First-principles data

r2SCAN gives neutral V_{Al} (site 3 of 6) in Ru3CuAl6 [Amm2] (30-atom cell) a mean radial displacement of the defect's first coordination shell (positive outward) of -0.051 Å and a displacement d_max of the most displaced host atom of 0.208 Å.
r2SCAN gives the (100) surface of Sn2HgS3 [I4/mmm] (7.9 Å film) an ionization energy of 5.06 eV.
r2SCAN gives the (110) surface of Au3Cu [Pmmm] (6.1 Å film) an electronic DOS in a window of about ±0.2 eV centered on the Fermi energy of 0.361 states/eV per atom.
PBEsol+U predicts that NdSc3O8 [Cm] has a net magnetization of 0.25 μB/atom.
HSE06 gives ZrPtIn2 [P4/mmm] a calculated Eg of 0.00 eV.
optB88-vdW gives neutral Mo_{W} (site 1 of 2) in NbW2MoTe8 [P3m1] (36-atom cell, from the pure elements) (remark: doubtful: it includes the strain energy of another functional's geometry) an E_f of -0.61 eV.
HSE06 predicts that a (110)-cut slab of ZrTiCu (about 9 Å thick, with Li for the outermost Cu) has a net magnetization of 0.40 μB/atom.
optPBE-vdW predicts that neutral V_{Mo} in Ti6MoCu [I4/mmm] (32-atom cell) has an electronic DOS in a window of about ±0.4 eV centered on the Fermi energy of 1.355 states/eV per atom.
PBEsol predicts that S_{O} in a sheet of Ge2O3 (1 in 18) has a calculated largest energy gap near the Fermi level of 3.248 eV and a calculated gap between the highest occupied and lowest unoccupied levels of 3.248 eV.
rev-vdW-DF2 predicts that neutral Ga_{Pt} (site 1 of 3) in Ca2Pt4Zn3Ga [P-4m2] (30-atom cell, from the pure elements) (remark: doubtful: it includes the strain energy of another functional's geometry) has an E_f of 0.96 eV.
AM05 gives the (010) surface of Au2Cu13 [P-1] (10.8 Å film) an electronic DOS in a window of about ±0.2 eV centered on the Fermi energy of 0.281 states/eV per atom.
r2SCAN predicts that TiWN [I41md] has a ΔHf of -0.84 eV per atom.
PBEsol predicts that the (010) surface of YbH2O2Cl [P21/m] (7.0 Å film) has a vacuum work function of 6.80 eV.
PBEsol predicts that neutral Ga_{i} in GaBNP [P3m1] (36-atom cell, from the pure elements) has an E_f of 6.91 eV.
PBEsol predicts that neutral V_{S} in AgS2 [Pa-3] (24-atom cell) has an electronic DOS in a window of about ±0.4 eV centered on the Fermi energy of 0.468 states/eV per atom.
PBEsol predicts that Ru_{Mn} in Ba2CaMnO6 [Fm-3m] (1 in 4) has a cell length a of 8.180 Å, an average nearest-neighbor distance at the 6-coordinate dopant site of 1.865 Å and a change in cell volume per atom of 1.651 %.